At the rev-vdW-DF2//r2SCAN+rVV10 level, the reaction O-[C3H9Si]* + Ru(EtCp)2 → O-Ru(EtCp)* + [C3H9Si]EtCp (Ru(EtCp)2 = bis(ethylcyclopentadienyl)ruthenium) at a full inhibitor layer of (dimethylamino)trimethylsilane (bound by SiMe3(NMe2) + H* → SiC3H9* + C2H7N; 0.7 per nm²) on methylated amorphous SiO₂ as a model for SiOCH, with 2.8 Si–CH₃ nm⁻² and 1.4 OH nm⁻² (surface cell area 1.45 nm²) (remark: not checked against measurements; a higher saddle may lie on the way; from a constrained structure, not a true saddle; one patch of a glass that a learned potential made; the slab may have a lower form) shows a ΔE_TS (vs. separated reactants) of 3.10 eV and an activation energy from the adsorbed state of 3.77 eV. According to rev-vdW-DF2//r2SCAN+rVV10, the reaction [C8H17O3P]H* + HfCp(NMe2)3 → [C8H17O3P]Hf(C5H5)(NMe2)2* + HNMe2 (HfCp(NMe2)3 = (cyclopentadienyl)tris(dimethylamido)hafnium) at a full inhibitor layer of octylphosphonic acid (bound by OctPO3H2 → PC8H18O3* + ½ H2; 5.4 per nm²), less one molecule per cell, on bare W(110) (1.48 nm² cell) (remark: not checked against measurements; from a constrained structure, not a true saddle; the reference layer relaxed to a lower form) has a ΔE_TS (vs. separated reactants) of 7.25 eV and an activation energy from the adsorbed state of 7.86 eV. At the rev-vdW-DF2//r2SCAN+rVV10 level, the reaction [C5H4N]* + Ru(tmm)(CO)3 → [C5H4N]Ru(tmm)(CO)2* + CO (Ru(tmm)(CO)3 = tricarbonyl(trimethylenemethane)ruthenium) at a full inhibitor layer of pyridine (bound by pyridine → C5H4N* + ½ H2; 4.7 per nm²), less one molecule per cell, on pristine Cu(111) (surface cell area 1.48 nm²) (remark: not checked against measurements; from a constrained structure, not a true saddle) shows a ΔE_TS (vs. separated reactants) of 2.77 eV and an activation energy from the adsorbed state of 3.26 eV. At the rev-vdW-DF2//r2SCAN+rVV10 level, the reaction O-[C3H9Si]* + MoO2Cl2 → O-MoOCl2(O[C3H9Si])* at a full inhibitor layer of (dimethylamino)trimethylsilane (bound by SiMe3(NMe2) + H* → SiC3H9* + C2H7N; 3.9 per nm²), less one molecule per cell, on amorphous Ta2O5 with 4.7 OH per nm² (1.27 nm² cell) (remark: not checked against measurements; one patch of a glass that a learned potential made; the slab has a lower form) shows a ΔE_TS (vs. separated reactants) of 1.30 eV, an activation energy from the adsorbed state of 1.90 eV and a reaction energy before product desorption, relative to the separated reactants of -0.25 eV. At the rev-vdW-DF2//r2SCAN+rVV10 level, the reaction HfCl4 → HfCl3* + Cl* at a full inhibitor layer of butanethiol (bound by BuSH → C4H9S* + ½ H2; 5.9 per nm²) on pristine Mo(110) (surface cell area 1.54 nm²) (remark: not checked against measurements; the inhibitors move aside, over an unknown barrier; the top may be a constrained point on the way into the layer) shows a ΔE_TS (vs. separated reactants) of 3.19 eV and an increase in TS energy caused by the inhibitor, relative to the uninhibited surface, each at its best site of 6.03 eV. At the ωB97M-V//r2SCAN+rVV10 level, the reaction [C4H12NSi]* + Ru(EtCp)2 → EtCp* + [C4H12NSi]Ru(EtCp)* (Ru(EtCp)2 = bis(ethylcyclopentadienyl)ruthenium) at a full inhibitor layer of bis(dimethylamino)dimethylsilane (bound by SiMe2(NMe2)2 + H* → SiC4H12N* + C2H7N; 2.3 per nm²) on m-ZrO₂(-111) hydroxylated with 4.5 bridging OH nm⁻² (surface cell area 1.33 nm²) (remark: not checked against measurements; from a constrained structure, not a true saddle; the reference layer relaxed to a lower form) shows a ΔE_TS (vs. separated reactants) of 5.13 eV and an activation energy from the adsorbed state of 5.80 eV. At the HSE06-D3(BJ)//r2SCAN+rVV10 level, the reaction O-H* + HfI4 → O-HfI3* + HI at a full inhibitor layer of butanethiol (bound by BuSH + OH* → C4H9S* + H2O; 3.3 per nm²) on amorphous HfO₂ surface with an OH density of 6.7 nm⁻² (surface cell area 1.19 nm²) (remark: not checked against measurements; one patch of a glass that a learned potential made) shows a ΔE_TS (vs. separated reactants) of -0.18 eV, an activation energy from the adsorbed state of 1.50 eV, an increase in TS energy caused by the inhibitor, relative to the uninhibited surface, each at its best site of 2.42 eV, a reaction energy before product desorption, relative to the separated reactants of -0.36 eV and an overall energy change of reaction from isolated reactants to isolated products of -0.13 eV. According to ωB97M-V//r2SCAN+rVV10, the reaction O-[C4H12NSi]* + HfCl4 → O-HfCl3* + [C4H12NSi]Cl* at a full inhibitor layer of (dimethylamino)trimethylsilane (bound by SiMe3(NMe2) → SiC4H12N* + CH3*; 0.9 per nm²) on bare amorphous Al2O3 (1.11 nm² cell) (remark: not checked against measurements; from a constrained structure, not a true saddle; one patch of a glass that a learned potential made) has a ΔE_TS (vs. separated reactants) of -0.29 eV and an activation energy from the adsorbed state of 2.47 eV. According to rev-vdW-DF2//r2SCAN+rVV10, the reaction RuO4 → RuO3* + O* at a full inhibitor layer of pyridine (bound by pyridine → C5H4N* + ½ H2; 4.5 per nm²), less one molecule per cell, on clean TiN (100) facet (surface cell area 1.78 nm²) (remark: not checked against measurements; its electronic state is in doubt) has a ΔE_TS (vs. separated reactants) of -4.20 eV, an activation energy from the adsorbed state of 0.40 eV, an increase in TS energy caused by the inhibitor, relative to the uninhibited surface, each at its best site of 1.41 eV and a reaction energy before product desorption, relative to the separated reactants of -4.45 eV. At the RPBE//r2SCAN+rVV10 level, the reaction SiH4(g) → SiH3* + H* (dissociative adsorption) at the two atoms of one dimer (bare Ge and bare Ge) on otherwise Cl-terminated Ge(001)-(2×1) (2.56 nm² supercell) (remark: r2SCAN+rVV10 missed its lab check on barriers) shows a relative energy of the transition state (zero = separated reactants) of 0.68 eV and a reverse activation barrier E_a(rev) of 1.54 eV. At the r2SCAN on r2SCAN+rVV10 geometries level, the reaction P-O + H2 → P-H + H-O of one molecule with one P-O bond in borophosphosilicate glass with a 3:2:14 molar ratio of boron to phosphorus to silicon (model composition Si₂₈B₆P₄O₇₅) (for one 1.57 Å bond taken as typical, with O (linking 1 P and 1 Si at 128°) displaced from the attacked P (4-fold coordinated by O)) (remark: barely checked against measurements; the glass is a bond-switching model; probably about 0.2 eV too low, to judge by coupled cluster on molecules; the highest of 2 saddles; the H passes by way of another atom; a higher saddle may lie on the way) shows an E(TS) − E(free molecule) − E(empty glass) of 2.23 eV and a reaction barrier measured from the molecule's most stable state beside the bond of 2.24 eV. At the r2SCAN+rVV10 level, the reaction HfCl4 → HfCl3* + Cl* at a full inhibitor layer of benzenethiol (bound by PhSH → C6H5* + S* + ½ H2; 1.9 per nm²), less one molecule per cell, on pristine Ru(0001) (surface cell area 1.57 nm²) (remark: not checked against measurements) shows a ΔE_TS (vs. separated reactants) of -2.66 eV, an activation energy from the adsorbed state of 0.18 eV, an increase in TS energy caused by the inhibitor, relative to the uninhibited surface, each at its best site of 0.16 eV and a reaction energy before product desorption, relative to the separated reactants of -3.02 eV. According to PBE0-D3(BJ) on r2SCAN+rVV10 geometries, the reaction Si-O + NH3 → Si-NH2 + H-O of one molecule with one Si-O bond in amorphous SiO2 with one OH group to six Si (modelled as Si36O75H6) (at one 1.62 Å bond picked as typical, with the attacked Si bonded to 4 O, and the leaving O to 2 Si at an angle of 137° to the bond) (remark: barely checked against measurements; the glass is a bond-switching model; probably about 0.2 eV too low, to judge by coupled cluster on molecules) has an E(TS) − E(free molecule) − E(empty glass) of 1.54 eV and a reaction barrier measured from the molecule's most stable state beside the bond of 1.68 eV. According to optB88-vdW//r2SCAN+rVV10, the reaction N-H* + MoO2Cl2 → N-MoO2Cl* + HCl at a full inhibitor layer of benzenethiol (bound by PhSH + NH2* → C6H5S* + NH3; 3.4 per nm²), less one molecule per cell, on amorphous Si₃N₄ surface with 4.3 NH₂ nm⁻² and 4.3 NH nm⁻² (surface cell area 1.16 nm²) (remark: not checked against measurements; its edge-sharing tetrahedra may be unusually reactive; one patch of a glass that a learned potential made; the slab has a lower form) has a ΔE_TS (vs. separated reactants) of 0.25 eV and an activation energy from the adsorbed state of 1.32 eV. At the rev-vdW-DF2 on r2SCAN+rVV10 geometries level, the reaction P-O + NH3 → P-NH2 + H-O of one molecule with one P-O bond in phosphosilicate glass (PSG) with P:Si = 1:8 (Si₃₂P₄O₇₄ model) (at one 1.58 Å bond selected for low product energy, attacked P coordinated by 4 O, leaving O by 1 P and 1 Si, P–O–Si angle 147°) (remark: barely checked against measurements; the glass is a bond-switching model; probably about 0.2 eV too low, to judge by coupled cluster on molecules; the highest of 2 saddles; the H passes by way of another atom; a higher saddle may lie on the way) shows an E(TS) − E(free molecule) − E(empty glass) of 1.09 eV. According to ωB97M-V//r2SCAN+rVV10, the reaction [C4H9O3P]H* + HfCl4 → [C4H9O3P]HfCl3* + HCl at a full inhibitor layer of butylphosphonic acid (bound by BuPO3H2 + H* → PC4H10O3* + H2; 5.1 per nm²), less one molecule per cell, on dimerized Si(100)-(2×1) surface saturated with one H atom per dimer atom (surface cell area 1.18 nm²) (remark: not checked against measurements; from a constrained structure, not a true saddle; the products lie above the transition state) has a ΔE_TS (vs. separated reactants) of -0.21 eV. At the optB88-vdW//r2SCAN+rVV10 level, the reaction Hf(NMe2)4 → C8H23HfN4* + H* (by C-H scission; Hf(NMe2)4 = tetrakis(dimethylamido)hafnium) at a full inhibitor layer of aniline (bound by aniline → C6H6N* + ½ H2; 2.0 per nm²) on pristine Co(0001) (surface cell area 1.47 nm²) (remark: not checked against measurements; an unconfirmed saddle; the inhibitors move aside, over an unknown barrier) shows a ΔE_TS (vs. separated reactants) of -0.62 eV and an activation energy from the adsorbed state of 0.67 eV. According to r2SCAN+rVV10, the reaction NH3(g) → NH2* + H* (dissociative adsorption; NH2 goes to the Si atom and H to the Ge atom) at neighbouring atoms of two dimers in one row (bare Si and bare Ge) on 2×1-reconstructed clean Si(001) (2.36 nm² supercell) (remark: this method missed its lab check on barriers; a state with two lone dangling bonds may have a lower, spin-polarized form) has a relative energy of the transition state (zero = separated reactants) of -0.58 eV and a reverse activation barrier E_a(rev) of 1.19 eV. At the r2SCAN+rVV10 level, the reaction In-O + H2O → In-OH + H-O of one molecule with one In-O bond in amorphous In2O3 (at one 2.23 Å bond picked as typical, with the attacked In bonded to 6 O, and the leaving O to 4 In at angles of 101°, 103° and 114° to the bond) (remark: barely checked against measurements; a learned potential made the glass; other bonds change too; probably about 0.2 eV too low, to judge by coupled cluster on molecules; the search is unsure in glasses with a metal; includes a lasting rearrangement of the glass) shows an E(TS) − E(free molecule) − E(empty glass) of 1.25 eV. At the r2SCAN+rVV10 level, the reaction Mg-O + H2O → Mg-OH + H-O of one molecule with one Mg-O bond in MgAl₂O₄ in non-crystalline form (at one 2.14 Å bond picked for a low product, with the attacked Mg bonded to 5 O, and the leaving O to 2 Al and 2 Mg at angles of 106°, 116° and 130° to the bond) (remark: barely checked against measurements; a learned potential made the glass; other bonds change too; probably about 0.2 eV too low, to judge by coupled cluster on molecules; the search is unsure in glasses with a metal; includes a lasting rearrangement of the glass) shows an E(TS) − E(free molecule) − E(empty glass) of 0.03 eV.